Task: estimate the HSE12s+SOC result for Ba2MgIn3 (space group Cm) (at 2 GPa).
Answer: average volume per atom 31.4 A^3/atom

Task: estimate the BEEF-vdW result for CdMg3Se4 (space group R-3m, #166).
Answer: formation energy per atom -1.05 eV atom⁻¹

Task: estimate the DFT-PBEsol result for K6OZn3 (space group C2/m, #12) (remark: doubtful).
Answer: cell parameter a 13.07 angstrom

Task: estimate the DFT-HSE06 result for Ag2BaS2Se2Sn (space group C2, #5) ((001) plane strained biaxially by +2%).
Answer: distance from silver to the furthest atom in its first coordination sphere 3.158 angstrom and out-of-plane strain ε⊥ for the (001) orientation -1.496 %

Task: estimate the HSE06+D3(BJ) result for Ga5In3S3Se5 (space group P3m1, #156) ((0001) plane strained biaxially by -0.75%).
Answer: average volume per atom 23.9 A^3/atom

Task: estimate the DFT-HSE06 result for C5NbSi3Ta (space group P3m1, #156) (at 4.5 GPa).
Answer: calculated band gap Eg 0.00 eV

Q: What does DFT-PBEsol give for AsCaNa3Sb2Sr2 (space group Amm2, #38)?
A: The electron effective mass is 0.13 m_0.

Task: estimate the PET-OMAD-S (machine-learned potential) result for Mo5Ta4W3 (space group Imm2, #44).
Answer: average volume per atom 16.1 A^3/atom